DFT results

compound, symmetry, system, method, remark, result
V2CrGaO6, "R3, #146", -, vdW-DF-C09, -, electronic density of states near the Fermi level (within about 0.2 eV) 0.515 states/eV per atom; spin polarisation near the Fermi level 100 %; largest atomic spin magnetic moment 2.327 μ_B
UIr3B2, "P6/mmm, #191", "ε = +1.5% along [0001], all other strain components zero", PBEsol, -, electronic density of states near the Fermi level (within about 0.2 eV) 1.165 states/eV per atom; spin polarisation near the Fermi level 76.10 %; largest atomic spin magnetic moment 1.801 μ_B; energy difference ΔE with respect to the unstrained lattice 3.321 meV per atom; σ_uniaxial (tensile > 0) 5.453 GPa
MoSn2S4Se2, "C2/m, #12", "(001) biaxial strain, ε = +2%", r2SCAN+rVV10, -, electronic density of states near the Fermi level (within about 0.2 eV) 0.276 states/eV per atom; spin polarisation near the Fermi level 76.60 %; largest atomic spin magnetic moment 1.766 μ_B; energy difference ΔE with respect to the unstrained lattice 7.597 meV per atom; mean in-plane stress (negative in compression) 2.267 GPa
La2Rh4FeBi3, "P-4m2, #115", -, r2SCAN+SOC, not the ground state, electronic density of states near the Fermi level (within about 0.2 eV) 0.623 states/eV per atom; largest atomic spin magnetic moment 3.189 μ_B; largest orbital moment magnitude on any atom 0.080 μ_B